Computed values

SiCl$_{3}$N(CH$_{3}$)$_{2}$* → N(CH$_{3}$)$_{2}$* + SiCl$_{3}$* on the Si-terminated TiSi(210) surface (b < c < a) by RPBE//rev-vdW-DF2 (remark: only an estimate, as no saddle converged) → TS energy vs. gas-phase reactant 1.50 eV
gas-phase electron–CHF$_{2}$O collision process yielding the CHF$_{2}$⁺ fragment ion, a neutral O atom and 2 free electrons, parent molecule: difluoromethoxy radical by ωB97M-V//ωB97X-D3(BJ) (remark: not checked against measurements) → thermochemical threshold at 0 K 12.92 eV
non-crystalline HfO$_{2}$ with 6.7 surface OH groups per square nanometer, reaction HfCl4 → HfCl3* + Cl* at a full inhibitor layer of bis(dimethylamino)dimethylsilane (bound by SiMe2(NMe2)2 + H* → SiC4H12N* + C2H7N; 1.7 per nm²), surface cell area 1.19 nm², p = 10 Pa by transition-state theory on HSE06-D3(BJ)//r2SCAN+rVV10 (remark: not checked against measurements; includes a rearrangement of the surface; one patch of a glass that a learned potential made; the product can fall back, so it assumes a further step that takes 1 s; with estimated vibrations) → log10(r$_{net}$ / s⁻¹) per site at 150 °C, competing reactions neglected -10.9, log10(r$_{net}$ / s⁻¹) per site at 250 °C, competing reactions neglected -8.6, log10(r$_{net}$ / s⁻¹) per site at 350 °C, competing reactions neglected -7.0
aluminum bromide [P2$_{1}$/c] by r2SCAN+rVV10//rev-vdW-DF2 (remark: not checked against measurements) → harmonic formation enthalpy at 298 K relative to solid Al and gaseous Br$_{2}$ at 1 bar -1.437 eV per atom
Zr-substituted InGaZnO$_{4}$ (R3m, 25% of the Zn sublattice, 3.1×10²¹ cm⁻³), Ga and Zn on separate crystal planes, periodically arranged neutral dopants, cell fixed to the undoped r2SCAN one, spin-orbit interaction omitted by LAK on r2SCAN geometries (remark: not checked against measurements) → ΔE$_{C}$ on doping (host-core aligned) -0.082 eV, Bloch character retained by the conduction band edge 95 %, CBM weight on Zr 1.5 %
reaction Sc(cyclo[CCHCHCHCH])(Cp)* → Sc(Cp)* + cyclo[CCHCHCHCH]* on Al/Sc-terminated Al3Sc(111) by r2SCAN+rVV10//rev-vdW-DF2 (remark: the same calculation in rev-vdW-DF2 missed its lab check; DFT didn't follow the whole path) → barrier height from the adsorbed reactant to the transition state 1.13 eV
amorphous In-Ga-Zn oxide (In:Ga:Zn = 5:1:3), In atom (bonded to 5 O; 3.95 Å from the defect) at interstitial H (charge -1; as a hydroxyl; nearest metals In at 2.5 Å, In at 2.6 Å, In at 2.6 Å, In at 2.7 Å and Zn at 3.4 Å) by LAK on r2SCAN geometries (remark: such values missed their lab check, which had only other elements; a learned potential made the glass; it may ionize in a larger cell; metals trap two of the electrons, and in HSE06 such forms are almost never as stable as charge +1; includes a lasting rearrangement of the glass; the sign means little, as η is near 1) → quadrupole coupling constant C_Q of ¹¹⁵In 238 MHz
zirconium trialuminide [I4/mmm], (110) face, outer planes as cut: Al2Zr2/Al4/Al2Zr2/Al4 at depths of 0.0/1.4/2.8/4.3 Å, axes: 4.0 × 4.0 × 17.3 Å by rev-vdW-DF2 (remark: not checked against measurements) → γ$_{surf}$ (at mid-range chemical potentials) 2.2 J/m^2, γ$_{surf}$ (Al-poor limit) 2.0 J/m^2, γ$_{surf}$ (Al-rich limit) 2.3 J/m^2
Ta-doped β-Ga$_{2}$O$_{3}$ (C2/m, 2.5% of Ga sites substituted, 9.5×10²⁰ cm⁻³), periodic supercell, dopant charge state q = 0, site next to 6 O, undoped r2SCAN cell parameters, SOC not included by TASK on r2SCAN geometries (remark: not checked against measurements) → mean energy of the lowest majority-spin Ta d level in the conduction band (above the valence band edge) 5.17 eV, bottom of the lowest majority-spin Ta d level in the conduction band (above the valence band edge) 5.16 eV, top of the lowest majority-spin Ta d level in the conduction band (above the valence band edge) 5.19 eV, occupancy of the lowest majority-spin Ta d level in the conduction band 0.0 %, share on Ta of the lowest majority-spin Ta d level in the conduction band 72 %
wurtzite Al0.67Sc0.33N with La on 16.7% of the cation sites, (0001) film at -1% biaxial strain, one quasi-random Al24Sc16La8N48 cell, single domain by DFT-LDA (remark: not checked against measurements) → piezoelectric tensor component e$_{33}$ 2.14 C/m2, piezoelectric tensor component e$_{31}$ -0.80 C/m2, piezoelectric tensor component e$_{15}$ -0.64 C/m2, piezoelectric stress constant e$_{31}$,f of a clamped thin film -2.11 C/m2
(21$\bar{3}$3) twin boundary in A3 Ti by RPBE (remark: not checked against measurements; a lower structure may exist; may depend on the cell's size; the boundary is a wide layer) → work of separation into two free surfaces 3.08 J/m^2
Si(110) with adsorbed H covering the rest of the surface, band of the wag of AsH2 bonded to Si (one mode per cell) at the reacting site after the step AsH3(g) → AsH2* + H* (at two bonded surface atoms (bare Si and bare Si)), 1.3 nm² surface cell by GGA-PBEsol (remark: not checked against measurements; the product may have lower forms; rough, from few k-points) → total in-plane IR intensity per cell (both components added) 21 km/mol
rutile germanium dioxide, interstitial hydrogen paired with a germanium vacancy, defect charge of -3 by r²SCAN (remark: such values missed their lab check) → initial-state O 1s core-level shift ΔE$_{B}$ with respect to the perfect crystal for the atom at 1.4 Å from the defect centre -0.66 eV, initial-state O 1s core-level shift ΔE$_{B}$ with respect to the perfect crystal for the atom at 1.9 Å from the defect centre -2.54 eV, initial-state O 1s core-level shift ΔE$_{B}$ with respect to the perfect crystal for the atom at 2.0 Å from the defect centre -2.30 eV, O 1s binding energy shift from the defect-free crystal in the initial-state approximation, for one atom 2.1 Å from the defect centre (lower value of 2 site types at this distance) -2.56 eV, O 1s BE shift vs. defect-free bulk in the initial-state approximation (single atom 2.1 Å from the defect centre, higher-valued of 2 environments at this distance) -2.32 eV, initial-state O 1s core-level shift ΔE$_{B}$ with respect to the perfect crystal for the atom at 2.5 Å from the defect centre -2.79 eV
C at the asymmetric 52.2° grain boundary (3 -4 0)/(2 -11 10) (Σ75) in bcc W, lowest arrangement found, 2.66 solute atoms per nm² by PBEsol + Landauer transport (remark: the same calculation in r2SCAN missed its lab check on pure metals' clean boundaries) → added area-specific resistance vs. the undoped boundary 0.073 fΩ m², AR 1.55 fΩ m², mean electron reflection probability for incidence from the (3 $\bar{4}$ 0) grain 57.8 %, mean electron reflection probability for incidence from the (2 $\bar{1}$1 10) grain 58.3 %, conductance per area from the Landauer formula 0.3747 ×10¹⁵ S/m²
AsGaIn≡As• centre near the interface of Al$_{2}$O$_{3}$ on As-terminated In$_{0.5}$Ga$_{0.5}$As(001), 1.3 Å into the In0.5Ga0.5As from interface 1, the upper As-terminated (001) face of In0.5Ga0.5As against Al2O3, total charge +1, reaction: As-H + H on an anion → bare As + H2 by HSE06 + transition-state theory with a kT/h prefactor (remark: one path at one site in one model; the reactants have a lower arrangement; not checked against measurements) → log10(k$_{forward}$ [s⁻¹]), ZPE included, at 125 °C 3.4, log10(k$_{forward}$ [s⁻¹]), ZPE included, at 400 °C 7.5
electron ionization of gaseous WCl with loss of a neutral chlorine atom to leave W⁺ + 2e⁻ by r2SCAN-D4//ωB97X-D3(BJ) (remark: not checked against measurements; includes a large, rough spin-orbit shift) → thermochemical threshold at 0 K 12.16 eV
amorphous Ga$_{2}$O$_{3}$, Ga atom (neighbours O at 1.89, 1.92, 2.01 and 2.07 Å; H at 1.57 Å; nearest metal Ga at 2.92 Å; 1.57 Å from the defect) at an O vacancy holding one H (charge -1; as H on metal; the missing O was bonded to 3 Ga; nearest metals Ga at 1.7 Å, Ga at 1.9 Å, Ga at 2.2 Å, Ga at 2.7 Å and Ga at 3.2 Å) by r²SCAN (remark: not checked against measurements; a learned potential made the glass; metals trap two of the electrons, and in HSE06 such forms are almost never as stable as charge +1; without the cell's charged background, about 0.2 eV higher per unit of positive charge; with the core hole its sign may differ) → initial-state Ga 1s core-level binding energy shift relative to the Ga average in the defect-free film 0.22 eV, Ga 1s BE shift (initial state only, same atom, defective minus pristine) 0.23 eV
(10$\bar{1}$0)-oriented LaCl$_{3}$ surface, reaction La* + 3 Cl* + THF(g) → La vacancy + LaCl3(THF)(g) at a top La atom (originally bonded to 8 Cl), 1.96 nm² supercell by r2SCAN+rVV10 (remark: not checked against measurements) → overall reaction energy per atom removed 3.58 eV
ZrCl$_{4}$ on clean Co(0001), coverage 1.19 × 10¹⁴ cm⁻², molecular state by r2SCAN+rVV10 → shortest interfacial Zr-Co bond, adsorbate Zr to substrate Co 2.28 Å, shortest interfacial Cl-Co bond, adsorbate Cl to substrate Co 2.48 Å, largest change in d(Zr–Cl) from the free to the adsorbed molecule 0.287 Å
bare Mo(110) surface, reaction [O]* + MoO2Cl2 → Cl* + [O]MoO2Cl* at a full inhibitor layer of butanoic acid (bound by nPrCOOH → C4H7O* + O* + ½ H2; 3.9 per nm²), surface cell area 1.54 nm² by r2SCAN+rVV10 → shorter of the two Mo-O distances involved in the reaction at the transition state 2.10 Å, longer of the two reacting Mo-O distances at the TS 2.97 Å, shorter of the two Mo-Cl distances involved in the reaction at the transition state 2.32 Å, longer of the two reacting Mo-Cl distances at the TS 4.42 Å
pristine TiN(100), reaction Ru(dmbd)(CO)3 → Ru(dmbd)(CO)2* + CO* (Ru(dmbd)(CO)3 = tricarbonyl(2,3-dimethylbutadiene)ruthenium) at a full inhibitor layer of pyridine (bound by pyridine → C5H4N* + ½ H2; 4.5 per nm²), less one molecule per cell,, surface cell area 1.78 nm², p = 10 Pa by transition-state theory on rev-vdW-DF2//r2SCAN+rVV10 (remark: not checked against measurements; with estimated vibrations) → log10(k_−1/s⁻¹) for the reverse step at 250 °C 5.3
pair of neutral Zn and Au atoms in vacuum, lowest-lying state found, measured from the free-atom dissociation limit by scalar-relativistic ωB97M-V (remark: not checked against measurements) → E$_{int}$ at R = 0.8 Å 485.6 eV, E$_{int}$ at R = 0.9 Å 297.6 eV, E$_{int}$ at R = 1 Å 187.3 eV, E$_{int}$ at R = 1.1 Å 119.8 eV, E$_{int}$ at R = 1.2 Å 76.50 eV, E$_{int}$ at R = 1.3 Å 48.56 eV
a free-standing (100) film of 6 cation layers cut from monoclinic (P21/c) Hf0.5Zr0.5O2, Hf and Zr in alternate planes, with 1 × (O replaced by NH) on each face per 27 Å² cell by r2SCAN+rVV10 (remark: the same calculation in HSE06 missed its lab check; sensitive to the arrangement of H; the k-mesh can miss a band edge) → average bulk-referenced IP of the two surfaces 6.34 eV
gaseous BCl(NMe2)2 by PBE0-D3(BJ) → d(B-Cl), centre to ligand 1.804 Å, d(B-N), centre to ligand 1.413 Å, intrinsic atomic orbital partial charge on the central boron 0.30 e, QTAIM charge on the central B 2.18 e
α-cristobalite SiO2(101) with 4.9 single silanols per nm², reaction O-Hf(NEtMe)3* + H2S → O-Hf(NEtMe)2(SH)* + HNEtMe (co-reactant's ligand exchange; following O-H* + Hf(NEtMe)4 → O-Hf(NEtMe)3* + HNEtMe; the grafted Hf is bonded to one O and one OH of the surface), 1.63 nm² cell by r2SCAN+rVV10 → bond distance of the new Hf-S bond in the product state 2.49 Å
pair of neutral Be and Hf atoms in vacuum, lowest-lying state found, measured from the free-atom dissociation limit by scalar-relativistic LDA (remark: not checked against measurements) → E$_{int}$ at R = 0.45 Å 630.2 eV, E$_{int}$ at R = 0.5 Å 458.5 eV, E$_{int}$ at R = 0.6 Å 257.5 eV
a-HfSiO$_{4}$, reaction Si-O + H2 → Si-H + H-O of one molecule with one Si-O bond, at one 1.6 Å bond picked for a low product, with the attacked Si bonded to 4 O, and the leaving O to 2 Si at an angle of 130° to the bond, with the molecule beside it, before it reacts by r2SCAN+rVV10 (remark: a learned potential made the glass) → internuclear distance r between the attacked silicon and the leaving oxygen 1.60 Å, r(Si_attacked–H_mol) for the molecule's attacking atom 3.72 Å, distance between the molecule's attacking and transferred hydrogen atoms 0.75 Å, distance d(O–H) between the leaving and transferred atoms 2.55 Å
reaction SiF$_{3}$(NH$_{2}$)(g) → SiF$_{3}$(g) + NH$_{2}$(g) by ωB97M-V//ωB97X-D3(BJ) (remark: not checked against measurements) → dissociation energy at 0 K 5.15 eV
Si occupying one C site near the interface between (11$\bar{2}$0)-oriented 4H-SiC and its SiO$_{2}$ overlayer, 3.7 Å into the 4H-SiC from interface 2, at a site bonded to 4 Si, Fermi level at the VBM of 4H-SiC, against Si and graphite by r²SCAN (remark: one site in one model; not checked against measurements) → E$_{form}$(q = 0) 4.05 eV
aq. reaction forming W(O)$_{2}$F(OH) plus W(O)$_{2}$(OH)$_{2}$ from HF plus W(O)$_{2}$(OH)(OW(O)$_{2}$(OH)), in pure water, 1 M undissociated molecules, continuum solvation only by ωB97M-V/C-PCM//B3LYP-D4 (remark: checked against only a few measurements) → ΔG of reaction (25 °C) -11.5 kJ/mol
surface reaction Al(CH$_{3}$CH(CH$_{2}$)CH$_{3}$)(Cp)(ads) → Al(Cp)(ads) + CH$_{3}$CH(CH$_{2}$)CH$_{3}$(ads) on NiAl(110) with Al/Ni termination by RPBE//rev-vdW-DF2 (remark: this method puts whole depositions too far uphill) → ΔE of reaction with adsorbates at infinite separation -0.21 eV
gaseous HfCpF⁺, doublet, cation of: (cyclopentadienyl)fluorohafnium by ωB97X-D3(BJ) → ZPE 2.361 eV